Calculated properties

[DFT-PBEsol] Sc12MnCoTe4 (P-62m), (0001)-plane biaxial strain: +1.5%: electronic DOS in a window of about ±0.4 eV centered on the Fermi energy = 1.034 states/eV per atom, E_strained − E_unstrained = 4.324 meV per atom, average in-plane stress (tensile positive) = 2.181 GPa
[DFT-PBEsol] Mg2ScV (Pmmm), FM spin arrangement: electronic DOS in a window of about ±0.4 eV centered on the Fermi energy = 0.975 states/eV per atom, spin polarization near the Fermi level = 3.61 %, maximum local spin moment = 2.267 μB
[LDA (VWN)] PbGa4Te7 (P-3m1): electronic DOS in a window of about ±0.4 eV centered on the Fermi energy = 0.434 states/eV per atom
[DFT-PBE] RhCu (Pmma): electronic DOS in a window of about ±0.4 eV centered on the Fermi energy = 1.253 states/eV per atom, spin polarization near the Fermi level = -16.44 %, maximum local spin moment = 0.647 μB, energy relative to the ordered P-6m2 structure = 23.24 meV per atom
[optB86b-vdW] PdSe2 (Pa-3), +0.75% biaxial strain in the (110) plane: electronic DOS in a window of about ±0.4 eV centered on the Fermi energy = 0.584 states/eV per atom
[DFT-PBE] Hf3WO8 (Cmmm) (remark: doubtful): electronic DOS in a window of about ±0.4 eV centered on the Fermi energy = 0.522 states/eV per atom
[DFT-r2SCAN] NbMo2WS8 (P-6m2) (remark: doubtful): electronic DOS in a window of about ±0.4 eV centered on the Fermi energy = 0.182 states/eV per atom
[DFT (LDA)] VW2MoSi8 (P2/m): electronic DOS in a window of about ±0.4 eV centered on the Fermi energy = 0.253 states/eV per atom
[LDA (VWN)] pyrite-type NiAs2 (Pa-3): electronic DOS in a window of about ±0.4 eV centered on the Fermi energy = 0.262 states/eV per atom
[DFT-r2SCAN] Co3PdSiGe (Pm): electronic DOS in a window of about ±0.4 eV centered on the Fermi energy = 0.567 states/eV per atom, spin polarization near the Fermi level = -38.84 %, maximum local spin moment = 1.324 μB
[optB88-vdW] klockmannite CuSe (P63/mmc), +1.6% uniaxial strain along [0001]: electronic DOS in a window of about ±0.4 eV centered on the Fermi energy = 0.326 states/eV per atom
[DFT-PBEsol] CaHfAl5Sb5 (Cm), (010) biaxial strain, ε∥ = +1%, ε⊥ = 0: electronic DOS in a window of about ±0.4 eV centered on the Fermi energy = 0.434 states/eV per atom, E_strained − E_unstrained = 1.303 meV per atom, average in-plane stress (tensile positive) = 1.076 GPa